First-principles data

the reaction CoO(acac)* → Co(acac)* + O* on Co(0001), acac: acetylacetonate | RPBE//rev-vdW-DF2 (remark: the saddle has no imaginary mode on a rigid slab) | E_a from the adsorbed reactant: 0.95 eV
α-PdCl2(110), reaction Pd(PMe3)* + 2 Cl* → Pd vacancy + PdCl2(PMe3)(g) at a top Pd atom (originally bonded to 4 Cl), 1.55 nm² cell | HSE06-D3(BJ)//r²SCAN+rVV10 (remark: not checked against measurements) | etch product desorption energy: 3.78 eV
freestanding anatase (I41/amd) TiO₂ (100) slab with 8 cation layers, nothing adsorbed on either face | r²SCAN+rVV10 (remark: not checked against measurements) | cation layer 1 effective coordination number (layers numbered from the surface, mean of top and bottom): 4.5 | cation layer 2 effective coordination number (layers numbered from the surface, mean of top and bottom): 5.7 | cation layer 3 effective coordination number (layers numbered from the surface, mean of top and bottom): 5.9 | cation layer 4 effective coordination number (layers numbered from the surface, mean of top and bottom): 5.9
N(CH₃)₂ transfer from adsorbed AlH(N(CH₃)₂) to the Al-terminated Al₃Ta(110) surface (leaving adsorbed AlH) | RPBE//rev-vdW-DF2 | E_a from the adsorbed reactant: 0.98 eV
TaN(100) (cubic, clean, distorted), C atom (in C5H7O; bonded to O and 2 C) of reacted acetylacetone (enol) (split into C5H7O (on Ta) and OH (on Ta)), surface concentration Γ = 0.65 nm⁻² | r²SCAN ΔSCF on r²SCAN+rVV10 geometries (remark: its lab check passed, but had no case like this; the thin slab distorts; the surface is metastable, as it has a lower form; the slab is probably too thin, so it may be 0.4 eV off; other products may be lower) | binding energy of the C 1s photoemission line (zero at the Fermi level, calibrated using one measured line): 285.12 eV
amorphous InGaZnO4 of low density (5.24 g/cm³), O atom (bonded to 1 In, 1 Ga and 1 Zn; 3.36 Å from the defect) at interstitial H (charge +1; as a hydroxyl; nearest metals Ga at 2.4 Å, Ga at 2.5 Å, Ga at 2.5 Å, Ga at 2.6 Å and Zn at 2.8 Å) | r2SCAN meta-GGA (remark: not checked against measurements; a learned potential made the glass; without the cell's charged background, about 0.2 eV higher per unit of positive charge; with the core hole its sign may differ) | initial-state contribution to the O 1s binding energy shift from the average over O atoms in the defect-free film: -0.01 eV | change in the atom's initial-state O 1s binding energy on introducing the defect: 0.50 eV
bare monoclinic HfO2(001), ordered monolayer of the thiol C8H18S (R-SH → RS* + H*, R = octyl, H* on a surface anion) | rev-vdW-DF2 (remark: not checked against measurements; a small difference, which magnifies errors; at one density or more, includes a rearrangement of the surface) | differential reaction energy per molecule from 2.53 to 3.79 molecules/nm² (negative = favorable): -2.1 eV
2H-tungsten disulfide (space group P6₃/mmc, #194), carbon–carbon defect pair (C_S–C_S), 2H polytype, at the measured lattice, charge 0, atom: S with 3 W at 2.40 Å, 3.2 Å from the defect | PBEsol ΔSCF on r²SCAN geometries (remark: such values missed their lab check, which had only other elements) | binding-energy shift of the S 2p photoemission peak from its position in the defect-free material: -0.21 eV
atomic molybdenum on the silicon-terminated (112) face of tetragonal MoSi₂ precovered with oxygen at 12.1 atoms/nm², periodic surface cell of 1.24 square nanometres | optB88-vdW//rev-vdW-DF2 (remark: the same calculation in rev-vdW-DF2 missed its lab check on clean surfaces; the surface itself rearranges; the layer rearranges into a higher form than its reference, and a lower one may exist; an adsorbed atom has sunk below the surface; the layer has a lower arrangement that the search missed; may include a further rebuilding of the surface) | formation energy relative to the Mo bulk phase: 1.24 eV | shift in adsorption energy vs. the clean surface (positive if weaker): 0.54 eV
B-tantalum pentoxide, tungsten atom occupying a tantalum lattice site (W_Ta) | HSE06 hybrid DFT | closest tungsten–oxygen distance, charge state -2: 1.96 Å | displacement of W from the lattice site in charge state -2: 0.13 Å | closest tungsten–oxygen distance, charge state -3: 1.98 Å | displacement of W from the lattice site in charge state -3: 0.30 Å
ruthenium (Ru) (space group P6₃/mmc, #194), silver as a solute on the (0001) face, dense-packed B step with triangular microfacets, non-reconstructed (011̄9) vicinal with an A-B-A-B step sequence and 10.5 Å mean step spacing, hcp-site Ag_ad on the terrace, one every 8.1 Å of step | GGA-PBEsol | height h above the ideal (unrelaxed) terrace: 2.15 Å | shortest Ag-Ru interatomic distance: 2.70 Å
gas-phase ion-pair formation e⁻ + SiI(OMe)3 → SiI(OMe)2⁻ + OCH3⁺ (rearranged) + e⁻ | ωB97M-V//ωB97X-D3(BJ) (remark: not checked against measurements) | thermodynamic energy threshold E_thr at 0 K: 9.79 eV
clean molybdenum (110) versus OH-terminated amorphous SiO₂ (4.1 OH/nm²), initial uptake of dicarbonyl(methylcyclopentadienyl)(nitrosyl)molybdenum after the inhibitor acetylacetone (enol) (100 Pa; a layer with a one-molecule gap in each cell wherever it stays), 10 Pa precursor partial pressure | transition-state theory on optB88-vdW//r²SCAN+rVV10 (no better than guessing on published processes) (remark: r2SCAN+rVV10 missed its lab check on sticking probabilities; first steps on ideal surfaces, not a film's selectivity; one patch of a glass that a learned potential made; the limits are for a further step that takes 1 s or no time; the slab has a lower form; this approach missed its lab check on selectivity; uptake on Mo(110) may be too high) | lower limit of the common logarithm of the Mo(110)-to-SiO₂ uptake-rate ratio at 150 °C: 0.0 | upper bound of log_10(r_Mo(110)/r_SiO₂), r = uptake rate, at 150 °C: 11.1
the gas-phase dissociative electron attachment e⁻ + SiF4(NMe3) → SiF3(NMe3) + F⁻ | r²SCAN-D4//ωB97X-D3(BJ) (remark: not checked against measurements) | thermodynamic energy threshold E_thr at 0 K: 3.31 eV
isolated system of one neutral sodium atom and one neutral osmium atom, lowest state found, φ defined by V(r) = (Z_1Z_2e²/4πε_0r)φ(r) | scalar-relativistic r²SCAN (remark: not checked against measurements; lacks spin-orbit coupling, which matters here) | φ(r = 0.9 Å): 0.0113 | φ(r = 1 Å): 0.00804 | φ(r = 1.1 Å): 0.00566 | φ(r = 1.2 Å): 0.00398 | φ(r = 1.3 Å): 0.00277 | φ(r = 1.4 Å): 0.00193
EuGe2-type CaSi2 (space group P-3m1), r2SCAN structure | r²SCAN + Boltzmann transport with a constant relaxation time (remark: this method missed its lab check on Hall coefficients for a constant mean free path; the mean Hall coefficient's sign depends on the scattering that is assumed) | low-field Hall coefficient R_0 for H ∥ a at T = 295 K: 0.063 ×10⁻¹⁰ m³/C | low-field ordinary Hall coefficient R_H at 295 K for B ∥ c: -9.89 ×10⁻¹⁰ m³/C | direction-averaged ordinary low-field Hall coefficient R_H at 295 K (negative for electrons): -3.25 ×10⁻¹⁰ m³/C
amorphous In-Ga-Zn oxide (In:Ga:Zn = 2:1:1), O atom (bonded to 3 In and 1 Ga; 2.62 Å from the defect) at an O vacancy holding two H (charge +2; as one H on metal and a hydroxyl; the missing O was bonded to 1 In, 1 Ga and 2 Zn; nearest metals In at 1.8 Å, Zn at 2.0 Å, Zn at 2.2 Å, Ga at 2.4 Å and Zn at 3.6 Å) | LAK on r²SCAN geometries (remark: such values missed their lab check; a learned potential made the glass) | nuclear quadrupole coupling constant C_Q of ¹⁷O: 1.82 MHz
GaN:Zn,Zr (25 and 25 cat%, respectively), layered hexagonal structure with the layers fixed flat, cell and ions relaxed to zero stress, single Ga₂₄Zn₁₂Zr₁₂N₄₈ SQS cell | HSE06 on r²SCAN+rVV10 geometries (remark: not checked against measurements) | total energy relative to the wurtzite structure: 190.6 meV per formula unit
bare Ru(0001) versus amorphous Si3N4 with 4.3 NH2 and 4.3 NH per nm², initial uptake of bis(ethylcyclopentadienyl)ruthenium after the inhibitor (dimethylamino)trimethylsilane (100 Pa; a full layer wherever it stays), precursor at 10 Pa | transition-state theory on r²SCAN+rVV10 (no better than guessing on published processes) (remark: this method missed its lab check on sticking probabilities; first steps on ideal surfaces, not a film's selectivity; one patch of a glass that a learned potential made; the slab has a lower form; this approach missed its lab check on selectivity; uptake on Ru(0001) is rough; uptake on Si3N4 is rough) | lg of the substrate-to-substrate uptake rate ratio, Ru(0001) divided by Si₃N₄, T = 150 °C: 19.0 | lg of the substrate-to-substrate uptake rate ratio, Ru(0001) divided by Si₃N₄, T = 250 °C: 15.2 | lg of the substrate-to-substrate uptake rate ratio, Ru(0001) divided by Si₃N₄, T = 350 °C: 12.6
OH-terminated α-cristobalite SiO₂(101), 4.9 single SiOH/nm², reaction O-HfI3* + H → O-HfI2* + HI (ligand's removal by a hydrogen atom; following O-H* + HfI4 → O-HfI3* + HI; the grafted Hf is bonded to one O and one OH of the surface), 1.63 nm² simulation cell | RPBE//r²SCAN+rVV10 (remark: not checked against measurements; no saddle was found) | overall kinetic barrier for reaction and desorption (largest cumulative climb between any state and a later one): 0.31 eV
amorphous 1:2:1 indium-gallium-zinc oxide, Ga atom (bonded to 4 O; 3.46 Å from the defect) at interstitial H (charge -1; as H on metal; nearest metals Zn at 1.8 Å, In at 1.9 Å, Zn at 2.8 Å, Ga at 3.0 Å and Zn at 3.2 Å) | HSE06 on r²SCAN geometries (remark: such values missed their lab check; a learned potential made the glass; usually not the lowest form at this charge; includes a lasting rearrangement of the glass; the sign means little, as η is near 1) | ⁷¹Ga QCC (C_Q): 22.0 MHz
an O vacancy with added 2 H near the interface of amorphous HfO2 on amorphous InGa3Zn2O8, 0.1 Å into the amorphous HfO2 from interface 2 | r2SCAN meta-GGA (remark: one site in one model; the defect moves or rebonds away from this site; a lower structure may be missing; the passivant doesn't stay bonded at the defect; includes a wider rearrangement of the stack; not checked against measurements) | E_b (positive = bound) vs. 2 isolated interstitial H atoms 3.8 Å into a-HfO₂, E_F at the VBM of a-InGa₃Zn₂O₈: -0.83 eV | energy gained by binding 2 separate interstitial H atoms from 3.8 Å into a-HfO₂ (positive if bound), E_F at the middle of the a-InGa₃Zn₂O₈ band gap: -0.83 eV | E_bind (>0 if bound) with respect to 2 separate H_i at 3.8 Å inside a-HfO₂, E_F at the a-InGa₃Zn₂O₈ conduction-band minimum: -0.83 eV
c-silicon, carbon–germanium defect pair (Cᵢ–Ge_Si), Cs geometry, charge q = 0 | PBEsol at r²SCAN's lattice | shortest defect bond length d_C-Si from a single-k-point calculation in the 64-site supercell: 1.752 Å
GeAsSe (space group Pnna, #52), aluminum interstitial (Alᵢ), best-case growth conditions for incorporation, μ_Al = -1.73 eV with the elemental standard state as zero | r²SCAN+rVV10 with HSE06 band edges (remark: a lower state may be missing; an unsure finite-size correction; not checked against measurements) | defect formation energy at the valence band maximum (q = +3): -0.14 eV
the second transition state in the aqueous cleavage of the Nb-N bond of NbO(OH)2-NHNbO(OH)2 (a cluster model of the oxidised surface of a nitride of Nb) by H2O2 (keeping its O-O bond), 3 further explicit waters, etchant at 1 mol/L, a path on which the metal first binds the new group; at this point: H transfer | B3LYP-D4/C-PCM | Nb–N(leaving group) distance: 2.173 Å | magnitude of the imaginary wavenumber: 297 cm⁻¹
co-substituted B_Al–O_N pair at the 180° (101̄0) DW in wurtzite-phase AlN, zigzag 180° wall of IDB* type, supercell charge +1, defect coordinates (0.333, 0.667, 0), (-0.333, 0.333, 0) in the cell of the non-polar parent, A = 93 Å² per defect | r²SCAN+rVV10 (remark: not checked against measurements; uncorrected for its images' field, which can attract the wall) | defect binding energy at the domain wall, where positive values favour binding: 0.351 eV | magnitude of the defect energy difference between the two domains: 0.000 eV
amorphous Si3N4 with 4.3 NH2 and 4.3 NH per nm², carrying the product of Mo(C6H6)2 → Mo(C6H6)* + C6H6, H2 adsorbed, 1.16 nm² periodic slab model | r²SCAN+rVV10 (remark: includes a rearrangement of the surface; one patch of a glass that a learned potential made; the adsorbed molecule has a nearly broken bond; the precursor's own reaction is doubtful; the slab has a lower form) | change in the cell's dipole moment on adsorption (positive if its positive end points outward): -0.27 e Å | ZPE correction to E_ads: 0.13 eV | adsorption entropy from harmonic vibrational frequencies at 250 °C and 1 bar: -124 J/(mol K)
SiO2 on the polar faces of GaN, mean line of the regular N atoms inside the GaN in a stack | r²SCAN ΔSCF on HSE06 geometries (remark: one small model of the interface) | N 1s CEBE relative to E_v of GaN, calibrated using a single measured line: 395.77 eV
Ti in place of one Pd atom 2.3 Å below the Pd(111) surface | rev-vdW-DF2 (remark: this method missed its lab check on pure metals) | Ti-for-Pd substitution energy vs. solid titanium and palladium: -3.62 eV | E_segr from a like site at 4.5 Å depth to this site (negative if exothermic): -0.24 eV
Rh(acac)3 adsorbed on Rh(111) precovered with 5.7 CO per nm², 1.57 nm² cell, acac: acetylacetonate | rev-vdW-DF2 | shortest C-Rh distance (adsorbate C, surface Rh): 2.17 Å | shortest O-Rh distance (adsorbate O, surface Rh): 2.02 Å | maximum C-C bond length within the adsorbate: 1.51 Å | longest rhodium-oxygen bond length in the adsorbate: 2.08 Å | longest carbon-oxygen bond length in the adsorbate: 1.40 Å
zirconium disilicide (ZrSi₂) (space group Cmcm, #63), (110) surface, outer planes as cut: Si/Si/Zr/Zr at depths of 0.0/0.7/1.2/2.0 Å, axes: 3.7 × 14.8 × 3.7 Å | optB88-vdW//rev-vdW-DF2 (remark: not checked against measurements) | specific surface energy: 2.25 J/m2
[TiCl(OH)(H₂O)₄]2+ in water, geometry: octahedral, multiplicity: 1 | ωB97M-V/SMD//B3LYP-D4 with no outer waters | titanium–chlorine Wiberg bond order (WBO): 0.96 | bond order between titanium and coordinated OH⁻ from Wiberg analysis: 1.40 | lowest Ti–H2O bond order (Wiberg): 0.34 | max Wiberg BO for Ti–aqua bonds: 0.47